DFT (PBE) gives monoclinic B8 Fe1 Mn1 (P2/m, no. 10) an average volume per atom of 7 Å3/atom.
DFT (PBEsol) predicts that monoclinic Al2 As1 Ga3 Sb4 (Cm, no. 8) has an average volume per atom of 28 Å3/atom.